| Crystal | System | Functional | Remark | Atoms-in-molecules (AIM) charge on the Hf undergoing attack [e] | q_Bader(leaving O) [e] | q_Bader(O of the molecule) [e] | Transferred-H Bader charge [e] |
|---|---|---|---|---|---|---|---|
| amorphous HfSiO4 | reaction Hf-O + H2O → Hf-OH + H-O of one molecule with one Hf-O bond, at one 2.07 Å bond picked as typical, with the attacked Hf bonded to 6 O, and the leaving O to 3 Hf at angles of 98° and 138° to the bond, at the transition state | r²SCAN+rVV10 | a learned potential made the glass; other bonds change too; the attacked bond doesn't fully break | 2.62 | -1.27 | -1.29 | 0.63 |
| amorphous HfO₂ network | reaction Hf-O + H2O → Hf-OH + H-O of one molecule with one Hf-O bond, before reaction, with the molecule by one 2.08 Å bond chosen for a low TS, which joins the attacked Hf (6 O neighbours) and the leaving O (3 Hf neighbours, at 106° and 147° to the bond) | r²SCAN+rVV10 | a learned potential made the glass; other bonds change too | 2.68 | -1.31 | -1.33 | 0.67 |